Computed values

monoclinic La4Co2Sn (space group Cc), 119Sn Mössbauer spectrum
functional: r2SCAN
isomer shift against CaSnO3 or SnO2 (Sn): 1.88 mm/s
quadrupole splitting (Sn): -0.53 mm/s
field gradient Vzz (Sn): 6.26 ×10²¹ V/m²
field gradient's asymmetry (Sn): 0.35

tetragonal Au14ZnSn (space group P4/mmm)
functional: r2SCAN
colour CIELAB (L*): 85
colour CIELAB (a*): 6
colour CIELAB (b*): 14
colour CIELAB (C*): 16

SrGa4O7 (space group Pmn21)
functional: r2SCAN
field gradient Vzz (Sr): 3.87 ×10²¹ V/m²
field gradient's asymmetry (Sr): 0.57
quadrupole coupling size (Sr): 28.5 MHz
highest NQR line (Sr): 4.62 MHz

monoclinic Li4GaSbO6 (space group C2)
functional: r2SCAN shifted to the HSE06 gap
onset of direct absorption at 1 per μm: 5.85 eV
calculated onset above band gap: 0.24 eV
onset of direct absorption at 10 per μm: 6.27 eV
direct absorption at 589 nm: 0.00 per μm
efficiency of an ideal solar cell 0.5 μm thick by direct absorption: 0.0 %

orthorhombic Gd2SiO4Te (space group Pbcm)
functional: r2SCAN
electrons per atom (filled shells, Gd 5d): 1.4
band centre from the valence band top (filled shells, Gd 5d): -4.71 eV
electrons per atom (filled shells, Gd 4f): 7.1
band centre from the valence band top (filled shells, Gd 4f): -5.34 eV
electrons per atom (filled shells, Si 3p): 0.9
band centre from the valence band top (filled shells, Si 3p): -6.87 eV

LiAlSnO4 (space group Imma)
functional: r2SCAN
calculated band gap: 3.89 eV

tetragonal HfTi2InN (space group P4/mmm)
functional: r2SCAN
calculated band gap with spin-orbit coupling: 0.00 eV

rhombohedral MgTi2Fe8Ga (space group R3m)
functional: r2SCAN
resistivity times mean free path along worst axis: 16.0 ×10⁻¹⁶ Ω m²
spin polarisation of current: 52 %

tetragonal Sc2VFe5B2 (space group P4/mbm)
functional: r2SCAN
electrons per atom (filled shells, B 2p): 2.8
band centre from the Fermi level (filled shells, B 2p): -3.73 eV

Fr2IrCl6 (space group Fm-3m)
functional: r2SCAN+rVV10
nearest neighbours (Ir–Cl): 2.34 Å
nearest neighbours (Fr–Cl): 3.64 Å

Rb3Bi(AsO4)2 (space group P-3m1)
functional: r2SCAN shifted to the HSE06 gap
refractive index at long wavelengths: 1.78
electronic permittivity: 3.18
refractive index at 589 nm: 1.82
birefringence at long wavelengths: 0.020
birefringence at 589 nm: 0.021
Abbe number: 32

monoclinic Ba2Pt5Si4 (space group C2/m)
functional: r2SCAN
states at the Fermi level: 0.46 per eV per atom

Sc3Co2Ge7 (space group Cmmm)
functional: r2SCAN
mean Bader basin volume (Sc): 11.7 Å³
mean Bader basin volume (Co): 14.0 Å³
mean Bader basin volume (Ge): 19.6 Å³

monoclinic Na3Sc2AlO6 (space group C2/m)
functional: r2SCAN
quadrupole coupling size (Al): 1.41 MHz
highest NQR line (Al): 0.399 MHz

ZrIr2Zn (space group Fm-3m)
functional: r2SCAN
elastic constant (C11): 298 GPa
elastic constant (C12): 182 GPa
elastic constant (C44): 115 GPa

tetragonal Ca4Ga2N (space group I4_1/amd)
functional: r2SCAN
mean Bader basin volume (Ca): 15.1 Å³
mean Bader basin volume (Ga): 40.4 Å³
mean Bader basin volume (N): 19.5 Å³